crystal & symmetry & case & theory & remark & result \\
\hline
monoclinic HfZrH$_4$S$_4$ & C2/m & - & rev-vdW-DF2 & - & energy of formation -1.02 eV per atom \\
hexagonal Nb$_2$CrFe$_3$ & P6$_3$/mmc & - & r²SCAN & doubtful & lattice constant a 4.888 Å; lattice constant c 7.983 Å \\
Na3HoCl6 & P21/c & (010) surface, 3.6 Å film & GGA-PBEsol & - & electron affinity 6.21 eV \\
tetragonal Zr$_2$CoNi$_9$ & P4/mmm & neutral Zr vacancy, 48-atom supercell & BEEF-vdW & doubtful & net spin moment of the cell 17.06 μB \\
NaAg2Cl3 & I4/mmm & (100) surface, 9.7 Å film & HSE & - & mean distance to the nearest neighbour 2.724 Å; distance between the film's outermost nuclei 8.021 Å; shortest distance between two atoms 2.648 Å \\
SrCa3Rh2Ag2N2 & Fmmm & - & r2SCAN+SOC & - & energy of formation -0.58 eV per atom \\
rhombohedral Ti$_2$Fe$_3$Sb$_2$ & R3m & neutral H interstitial defect, 28-site supercell, all Δμ = 0 relative to the elemental phases & rMS-RPBEl & doubtful: it includes the strain energy of another functional's geometry & defect formation energy 0.99 eV \\
monoclinic YHOSe & P2$_1$/m & (0 1 0) surface plane, d$_{slab}$ = 13.8 Å & HISS & - & ionization potential 5.62 eV \\